r2SCAN gives Sc5Rh2Pt (I4/mcm, tetragonal) an average net Bader charge per Sc atom of 1.46 e, an average net Bader charge per Rh atom of -2.10 e and an average net Bader charge per Pt atom of -3.08 e. r2SCAN gives LaNiAuGe2 (P4/nmm, tetragonal) an average net Bader charge per La atom of 1.57 e, an average net Bader charge per Ni atom of -0.46 e, an average net Bader charge per Au atom of -0.67 e and an average net Bader charge per Ge atom of -0.22 e. r2SCAN+rVV10 predicts that Hg2TeS (R3m, rhombohedral) has an average net Bader charge per Hg atom of 0.37 e, an average net Bader charge per Te atom of -0.16 e and an average net Bader charge per S atom of -0.59 e. r2SCAN+rVV10 gives EuOI (P4/nmm, tetragonal) an average net Bader charge per Eu atom of 1.95 e, an average net Bader charge per O atom of -1.30 e and an average net Bader charge per I atom of -0.65 e. r2SCAN predicts that Ni2CrSe4 (P-1) has an average net Bader charge per Ni atom of 0.60 e, an average net Bader charge per Cr atom of 1.21 e and an average net Bader charge per Se atom of -0.60 e. r2SCAN+rVV10 gives FrCl4F (C2/m, monoclinic) an average net Bader charge per Fr atom of 0.92 e, an average net Bader charge per Cl atom of -0.07 e and an average net Bader charge per F atom of -0.66 e. r2SCAN predicts that Ca3Ir2As4 (C2/m, monoclinic) has an average net Bader charge per Ca atom of 1.42 e, an average net Bader charge per Ir atom of -0.71 e and an average net Bader charge per As atom of -0.71 e. r2SCAN+U predicts that ZnUF6 (C2/m) has an average net Bader charge per Zn atom of 1.56 e, an average net Bader charge per U atom of 2.89 e and an average net Bader charge per F atom of -0.74 e.